According to RPBE, Sn substitution for Si at the (112)[1-10] symmetric tilt GB in C11b-type MoSi$_2$ (Γ = 1/0.82 atoms/nm²) (remark: not checked against measurements; the solute relaxes over 1 Å off that site) has a segregation energy from a substitutional site in bulk MoSi2 (negative if bound) (most stable site) of -0.87 eV. According to PBEsol, Cl substituting for Si at the coincidence interface of tetragonal MoSi2(110) with β-Si3N4(0001) (areal solute density 1/0.53 nm⁻², commensurate 3:1 surface cells, θ = 29.9°, ε(Si$_3$N$_4$) = 3.1%, 2.8%) (remark: not checked against measurements; an idealized interface, with no sites tried inside the Si3N4) has a segregation energy from a substitutional site in bulk MoSi2 (negative if bound) (most stable site) of -2.86 eV. At the RPBE level, Cl_Si substitutional defect at the coincidence-site interface of tetragonal-phase MoSi$_2$(110) and Ta-terminated WC-structured TaN(0001) (areal solute density 1/0.71 nm⁻², commensurate 4:9 surface cells, θ = 0.1°, ε(TaN) = 2.8%, 2.5%) (remark: not checked against measurements; an idealized interface, with no sites tried inside the TaN) shows a segregation energy from a substitutional site in bulk MoSi2 (negative if bound) (most stable site) of -1.19 eV. According to RPBE, S substituting for Mo at the coincidence interface of tetragonal MoSi2(110) with bcc Ta(110) (1 solute per 1.06 nm², 3:7 surface unit cell match, twist angle 24.7°, Ta strain 1.4% and -3.1%) (remark: not checked against measurements; an idealized interface, with no sites tried inside the Ta; the solute relaxes over 1 Å off that site) has a segregation energy from a substitutional site in bulk MoSi2 (negative if bound) (most stable site) of -2.65 eV.